Computed values

crystal, symmetry, case, lab value, method, remark, result
ZrNb7, P4/mmm, -, -, r2SCAN, -, D_calc 8.28 g/cc; energy of cohesion 6.29 eV atom⁻¹; N(E_F) 1.542 per eV per atom
Ta2Si2N5, P-6m2, -, -, r2SCAN+rVV10, -, plasma energy (minimum over polarisation directions) 0.30 eV; flat-surface absorptance averaged over the solar spectrum 75 %; plasmonic figure of merit −ε′/ε″ at 633 nm 0.00; reflectance (633 nm) 22 %
ThCoGe3, "I4mm, tetragonal", -, -, r2SCAN, -, "electrical resistivity due to phonon scattering at 300 K in the direction of highest conductivity, calculated with r²SCAN 18.41 μΩ cm; ratio of the largest to the smallest principal resistivity calculated with r2SCAN 2.96; phonon-limited resistivity at 77 K from the Ziman formula (r2SCAN) 3.82 μΩ cm; phonon-limited temperature coefficient of resistivity α (r2SCAN, 300 K) 0.361 % per K; Drude momentum relaxation time at T = 300 K calculated with r²SCAN 15.3 fs; r2SCAN plasma frequency 3.68 eV"
LiCaTeI, "P4/mmm, tetragonal", -, -, r2SCAN+rVV10, -, magnetic moment per atom 0.00 μB/atom
PbBiScSe4, P2/m, -, -, r2SCAN+rVV10, -, volume per atom 29.1 Å3/atom
VSi, "P2_13, cubic", -, -, "phonons alone in PBEsol, at 300 K", -, 300 K mean free path of conduction electrons 5.5 nm
RbKMoO4, "C2/m, monoclinic", -, -, r2SCAN, -, volume per atom 19.1 Å3/atom
YSc2SbTe2, P63/mmc, -, -, r2SCAN, -, D_calc 5.71 g/cc; energy of cohesion 4.55 eV atom⁻¹; N(E_F) 0.46 per eV per atom
V3AuN, "Pm-3m, cubic", -, -, PBEsol, -, D_calc 10.02 g/cc; N(E_F) 1.12 per eV per atom
SbOCl, "C2/m, monoclinic", -, -, the Bethe-Salpeter equation (on r2SCAN's bands), -, BSE-calculated electron–hole binding energy of the lowest-lying spin-singlet exciton 0.446 eV; energy separation from S_1 to the first bright excitonic state 0.000 meV; total oscillator strength of the first bright excitonic transition 1.72 per nm³; oscillator strength of the first bright exciton along its strongest polarization direction 5.2 per nm³; singlet–triplet energy gap ΔE_ST 584.7 meV
CsLiCl2, "P4/nmm, tetragonal", -, -, r2SCAN+rVV10, -, volume per atom 27.7 Å3/atom
La3B2N3, "P2/m, monoclinic", -, -, PBEsol, -, E_form -1.17 eV atom⁻¹
RbB3O5, "P2_12_12_1, orthorhombic", temperature: 300, -, r2SCAN, -, "κ_L along the highest-κ direction at 300 K (r2SCAN, BTE) 1.88 W/m-K; directionally averaged lattice thermal conductivity κ_l at 300 K for a monoisotopic composition (Peierls–Boltzmann equation, r2SCAN) 1.56 W/m-K; fractional four-phonon contribution to the inverse lifetime of heat-carrying phonons at 300 K from Boltzmann transport theory at the r2SCAN level 14 %; phonon mean-free-path at a normalised accumulated thermal conductivity of 0.5 at 300 K (Peierls–Boltzmann equation, r²SCAN) 3.1 nm"
KBeP, "P6_3/mmc, hexagonal", -, -, HSE06, -, high-frequency dielectric constant 5.56; frequency of the softest optical mode at the Brillouin-zone center 92 cm-1; highest Γ-point phonon frequency including LO–TO splitting 669 cm-1
Sr3Ga2As4, "C2/c, monoclinic", -, "density = 4.847 g/cm³ (single crystal, 200 K, calculated from X-ray cell)", r2SCAN+rVV10, -, D_calc 4.85 g/cc; energy relative to the most stable decomposition products -7 meV/atom; energy of cohesion 3.74 eV atom⁻¹
Li4ZnAl3, "P-4m2, tetragonal", -, -, PBEsol, -, 300 K nanowire resistivity for a square cross section 8 nm on a side 27.0 μΩ cm
Ge3Te2Br2, R-3m, -, -, r2SCAN+rVV10, -, volume per atom 27.6 Å3/atom
B1 RbBr, -, gap: G0W0, -, the Bethe-Salpeter equation (on r2SCAN's bands), -, BSE-calculated electron–hole binding energy of the lowest-lying spin-singlet exciton 0.951 eV; energy separation from S_1 to the first bright excitonic state 0.000 meV; total oscillator strength of the first bright excitonic transition 7.37 per nm³; singlet–triplet energy gap ΔE_ST 158.7 meV
NdRu2Rh2B4, "P-4, tetragonal", -, -, r2SCAN+rVV10, 4f moments left out, magnetic moment per atom 0.00 μB/atom
CsCu2S2, Imm2, -, -, r2SCAN+rVV10, -, volume per atom 22.2 Å3/atom
PdBO2, "R-3m, rhombohedral", -, -, r2SCAN, -, D_calc 7.46 g/cc; energy relative to the most stable decomposition products 722 meV/atom; energy of cohesion 5.02 eV atom⁻¹; N(E_F) 0.11 per eV per atom
LaGaTeO6, "P312, trigonal", -, -, HSE06, -, calculated energy band gap 5.29 eV
K2BeCrF6, "I4/mmm, tetragonal", -, -, r2SCAN+U, -, D_calc 3.40 g/cc; energy relative to the most stable decomposition products 119 meV/atom
Ba2HgTe, "Fm-3m, cubic", -, -, PBEsol, -, D_calc 7.20 g/cc; N(E_F) 1.06 per eV per atom
Rb2U2O7, "C2/m, monoclinic", -, -, r2SCAN, -, magnetic moment per atom 0.00 μB/atom
Li3BiSeBr4, R3m, -, -, r2SCAN+D4, -, volume per atom 27.0 Å3/atom
SbSeBr, Pnma, -, -, HSE06, -, calculated minimum direct energy gap 2.10 eV
ScB, "R-3m, rhombohedral", -, -, r2SCAN, -, spin polarization of the current (negative for minority spin) 0.0 %
LiBiTe2, "R-3m, rhombohedral", "temperature: 300, carriers: holes, doping: 19", -, strained cells' stresses (r2SCAN+rVV10), -, longitudinal (P-wave) modulus fed into AMSET 63 GPa
Pt4Zn2Si, P4/mmm, -, -, r2SCAN, -, "smallest principal value of the phonon-limited resistivity tensor at 300 K 4.30 μΩ cm; ratio of the resistivity along the least conductive direction to that along the most conductive 1.61; phonon-limited resistivity at 77 K from the Ziman formula (r2SCAN) 1.06 μΩ cm; phonon-limited temperature coefficient of resistivity α (r2SCAN, 300 K) 0.357 % per K; Drude momentum relaxation time at T = 300 K calculated with r²SCAN 21.7 fs; r2SCAN plasma frequency 6.27 eV"
KAgMgTe2, "P3m1, trigonal", temperature: 300, -, Boltzmann equation in r2SCAN+rVV10, -, mean phonon thermal conductivity κ_ph at 300 K calculated using r2SCAN with van der Waals corrections 1.05 W/m-K
Mg4ZnO5, I4/mmm, -, -, r2SCAN, -, magnetic moment per atom 0.00 μB/atom